Computed values

We ran PET-OMAD-S (machine-learned potential) on Ba2LiIn7 (#115) (remark: without LO-TO splitting) and found that its top zone-centre optical mode is 273 1/cm.

When CoNi2Pd2 (I4/mmm) is calculated with MACE-MPA-0 (machine-learned potential) (remark: without LO-TO splitting), the top zone-centre optical mode is 240 1/cm.

We ran PET-OMat-S (machine-learned potential) on Zr2VCu3 (#123) (remark: without LO-TO splitting) and found that its top zone-centre optical mode is 209 1/cm.

We ran GGA-PBEsol on Mg4ZnS5 (R3m) (remark: without LO-TO splitting) and found that its top zone-centre optical mode is 411 1/cm.

We ran GGA-PBEsol on Ca4ZnPb2 (#166) (remark: without LO-TO splitting) and found that its top zone-centre optical mode is 172 1/cm.

We ran GGA-PBEsol on FeW3 (#225) (remark: without LO-TO splitting) and found that its top zone-centre optical mode is 207 1/cm.

When Hf2Si3C5 (#119) is calculated with MACE-MPA-0 (machine-learned potential) (remark: without LO-TO splitting), the top zone-centre optical mode is 695 1/cm.

We ran PBEsol+D3 on CaZnAs (#12) (remark: without LO-TO splitting) and found that its top zone-centre optical mode is 247 1/cm.

When MgPd3Cu2 (#164) is calculated with PET-OMAD-S (machine-learned potential) (remark: without LO-TO splitting), the top zone-centre optical mode is 307 1/cm.

When C26H16Te2 (#14) is calculated with rVV10 (remark: without LO-TO splitting), the top zone-centre optical mode is 3102 1/cm.

We ran PET-OMat-S (machine-learned potential) on Ag2AuGa4 (#12) (remark: without LO-TO splitting) and found that its top zone-centre optical mode is 190 1/cm.

When Zr3Pt2Si4 (#12) is calculated with PET-OMat-S (machine-learned potential) (remark: without LO-TO splitting), the top zone-centre optical mode is 452 1/cm.

When ordered Sn2.5Si1.5Pb (#44) is calculated with MACE-MPA-0 (machine-learned potential) (remark: doubtful: it relaxed to a cell whose proportions differ from the given one's by over 8%; without LO-TO splitting), the top zone-centre optical mode is 338 1/cm.

When Mn5Si2Al (#139) is calculated with rVV10 (remark: without LO-TO splitting), the top zone-centre optical mode is 379 1/cm.

When NiFe (#221) is calculated with optB86b-vdW (remark: without LO-TO splitting), the top zone-centre optical mode is 207 1/cm.

We ran PET-MAD-S 1.6 (machine-learned potential) on Cd6S3SeTe2 (#8) (remark: without LO-TO splitting) and found that its top zone-centre optical mode is 271 1/cm.